SrPt2Cd4 (P4_2/mnm) by r2SCAN meta-GGA → ωp 5.33 eV, RMS Fermi velocity 8.59 ×10⁵ m/s, ρλ 15.5 ×10⁻¹⁶ Ω m², lowest plasma frequency ωp 4.89 eV, largest intraband plasma frequency 6.13 eV, product of bulk resistivity and mean free path (ρ0λ) along the optimal axis 11.6 ×10⁻¹⁶ Ω m²
Fe3Ga (Pm-3n) by r2SCAN meta-GGA → ωp 6.27 eV, RMS Fermi velocity 5.89 ×10⁵ m/s, ρλ 9.02 ×10⁻¹⁶ Ω m², spin polarisation of the current 73 %
LaAuGa3 (Cmcm) by r2SCAN meta-GGA → ωp 5.19 eV, RMS Fermi velocity 7.75 ×10⁵ m/s, ρλ 14.9 ×10⁻¹⁶ Ω m², lowest plasma frequency ωp 4.62 eV, largest intraband plasma frequency 5.49 eV, product of bulk resistivity and mean free path (ρ0λ) along the optimal axis 13.7 ×10⁻¹⁶ Ω m²
Ti2PdPt (P4/mmm) by r2SCAN meta-GGA → ωp 4.99 eV, RMS Fermi velocity 4.62 ×10⁵ m/s, ρλ 9.49 ×10⁻¹⁶ Ω m², lowest plasma frequency ωp 4.55 eV, largest intraband plasma frequency 5.78 eV, product of bulk resistivity and mean free path (ρ0λ) along the optimal axis 7.64 ×10⁻¹⁶ Ω m²
CaZrIr4Si4 (P4/mmm) by r2SCAN meta-GGA → ωp 3.31 eV, RMS Fermi velocity 5.49 ×10⁵ m/s, ρλ 26.3 ×10⁻¹⁶ Ω m², lowest plasma frequency ωp 3.24 eV, largest intraband plasma frequency 3.35 eV, product of bulk resistivity and mean free path (ρ0λ) along the optimal axis 26.1 ×10⁻¹⁶ Ω m²
CaRh2In (P4/mmm) by r2SCAN meta-GGA → ωp 4.82 eV, RMS Fermi velocity 6.25 ×10⁵ m/s, ρλ 14.3 ×10⁻¹⁶ Ω m², lowest plasma frequency ωp 4.54 eV, largest intraband plasma frequency 4.95 eV, product of bulk resistivity and mean free path (ρ0λ) along the optimal axis 13.9 ×10⁻¹⁶ Ω m²
Sc4AlSnN (Cmcm) by r2SCAN meta-GGA → ωp 0.84 eV, RMS Fermi velocity 2.76 ×10⁵ m/s, ρλ 204 ×10⁻¹⁶ Ω m², lowest plasma frequency ωp 0.70 eV, largest intraband plasma frequency 1.04 eV, product of bulk resistivity and mean free path (ρ0λ) along the optimal axis 135 ×10⁻¹⁶ Ω m²
ZrNi4Ag (F-43m) by r2SCAN meta-GGA → ωp 3.65 eV, RMS Fermi velocity 3.30 ×10⁵ m/s, ρλ 12.4 ×10⁻¹⁶ Ω m²
ZrVSi (P4/nmm) by r2SCAN meta-GGA → ωp 3.35 eV, RMS Fermi velocity 4.01 ×10⁵ m/s, ρλ 18.7 ×10⁻¹⁶ Ω m², lowest plasma frequency ωp 2.30 eV, largest intraband plasma frequency 3.77 eV, product of bulk resistivity and mean free path (ρ0λ) along the optimal axis 15.0 ×10⁻¹⁶ Ω m²
MnIr5Al6 (Cmmm) by r2SCAN meta-GGA → ωp 2.99 eV, RMS Fermi velocity 4.82 ×10⁵ m/s, ρλ 29.7 ×10⁻¹⁶ Ω m², lowest plasma frequency ωp 2.42 eV, largest intraband plasma frequency 3.72 eV, product of bulk resistivity and mean free path (ρ0λ) along the optimal axis 20.7 ×10⁻¹⁶ Ω m²
MoCr4Ru (F-43m) by r2SCAN meta-GGA → ωp 3.78 eV, RMS Fermi velocity 2.76 ×10⁵ m/s, ρλ 9.99 ×10⁻¹⁶ Ω m²
La5In (P-62m) by r2SCAN meta-GGA → ωp 2.55 eV, RMS Fermi velocity 2.35 ×10⁵ m/s, ρλ 20.1 ×10⁻¹⁶ Ω m², lowest plasma frequency ωp 2.47 eV, largest intraband plasma frequency 2.71 eV, product of bulk resistivity and mean free path (ρ0λ) along the optimal axis 18.6 ×10⁻¹⁶ Ω m²
Sc2NiCu (P4/mmm) by r2SCAN meta-GGA → ωp 5.92 eV, RMS Fermi velocity 5.49 ×10⁵ m/s, ρλ 7.99 ×10⁻¹⁶ Ω m², lowest plasma frequency ωp 5.78 eV, largest intraband plasma frequency 5.99 eV, product of bulk resistivity and mean free path (ρ0λ) along the optimal axis 7.81 ×10⁻¹⁶ Ω m²
Cu3TeS2 (C2/m) by r2SCAN meta-GGA → ωp 2.63 eV, RMS Fermi velocity 3.09 ×10⁵ m/s, ρλ 23.8 ×10⁻¹⁶ Ω m², lowest plasma frequency ωp 2.10 eV, largest intraband plasma frequency 3.33 eV, product of bulk resistivity and mean free path (ρ0λ) along the optimal axis 15.4 ×10⁻¹⁶ Ω m²
BaRh6SiSb3 (P-6m2) by r2SCAN meta-GGA → ωp 3.18 eV, RMS Fermi velocity 4.33 ×10⁵ m/s, ρλ 22.2 ×10⁻¹⁶ Ω m², lowest plasma frequency ωp 3.16 eV, largest intraband plasma frequency 3.20 eV, product of bulk resistivity and mean free path (ρ0λ) along the optimal axis 21.8 ×10⁻¹⁶ Ω m²
Sr2Rh2Ge (C2/c) by r2SCAN meta-GGA → ωp 2.52 eV, RMS Fermi velocity 3.02 ×10⁵ m/s, ρλ 25.7 ×10⁻¹⁶ Ω m², lowest plasma frequency ωp 1.73 eV, largest intraband plasma frequency 3.36 eV, product of bulk resistivity and mean free path (ρ0λ) along the optimal axis 15.8 ×10⁻¹⁶ Ω m²
Ta4Nb5Pd2 (P-1) by r2SCAN meta-GGA → ωp 3.53 eV, RMS Fermi velocity 3.20 ×10⁵ m/s, ρλ 13.8 ×10⁻¹⁶ Ω m², lowest plasma frequency ωp 3.08 eV, largest intraband plasma frequency 4.08 eV, product of bulk resistivity and mean free path (ρ0λ) along the optimal axis 10.7 ×10⁻¹⁶ Ω m²
YHf2Sn (Cmcm) by r2SCAN meta-GGA → ωp 2.02 eV, RMS Fermi velocity 2.61 ×10⁵ m/s, ρλ 36.9 ×10⁻¹⁶ Ω m², lowest plasma frequency ωp 1.09 eV, largest intraband plasma frequency 2.65 eV, product of bulk resistivity and mean free path (ρ0λ) along the optimal axis 22.5 ×10⁻¹⁶ Ω m²
Sc4RhIr2Ga (R-3m) by r2SCAN meta-GGA → ωp 4.30 eV, RMS Fermi velocity 5.74 ×10⁵ m/s, ρλ 15.9 ×10⁻¹⁶ Ω m², lowest plasma frequency ωp 4.03 eV, largest intraband plasma frequency 4.43 eV, product of bulk resistivity and mean free path (ρ0λ) along the optimal axis 15.2 ×10⁻¹⁶ Ω m²
Au3Sb2 (P-3m1) by r2SCAN meta-GGA → ωp 6.74 eV, RMS Fermi velocity 9.12 ×10⁵ m/s, ρλ 10.3 ×10⁻¹⁶ Ω m², lowest plasma frequency ωp 6.03 eV, largest intraband plasma frequency 7.08 eV, product of bulk resistivity and mean free path (ρ0λ) along the optimal axis 9.58 ×10⁻¹⁶ Ω m²
Sc8Co2Al (C2/m) by r2SCAN meta-GGA → ωp 1.58 eV, RMS Fermi velocity 1.56 ×10⁵ m/s, ρλ 34.7 ×10⁻¹⁶ Ω m², lowest plasma frequency ωp 1.02 eV, largest intraband plasma frequency 1.94 eV, product of bulk resistivity and mean free path (ρ0λ) along the optimal axis 23.9 ×10⁻¹⁶ Ω m²
Ti3CSb (Cmcm) by r2SCAN meta-GGA → ωp 2.90 eV, RMS Fermi velocity 2.93 ×10⁵ m/s, ρλ 18.2 ×10⁻¹⁶ Ω m², lowest plasma frequency ωp 2.21 eV, largest intraband plasma frequency 3.51 eV, product of bulk resistivity and mean free path (ρ0λ) along the optimal axis 12.6 ×10⁻¹⁶ Ω m²
YAuGa5 (P4/mmm) by r2SCAN meta-GGA → ωp 5.92 eV, RMS Fermi velocity 8.92 ×10⁵ m/s, ρλ 13.3 ×10⁻¹⁶ Ω m², lowest plasma frequency ωp 4.57 eV, largest intraband plasma frequency 6.49 eV, product of bulk resistivity and mean free path (ρ0λ) along the optimal axis 11.3 ×10⁻¹⁶ Ω m²
PdAuGe2 (P-3m1) by r2SCAN meta-GGA → ωp 6.76 eV, RMS Fermi velocity 10.4 ×10⁵ m/s, ρλ 11.6 ×10⁻¹⁶ Ω m², lowest plasma frequency ωp 6.21 eV, largest intraband plasma frequency 7.02 eV, product of bulk resistivity and mean free path (ρ0λ) along the optimal axis 10.8 ×10⁻¹⁶ Ω m²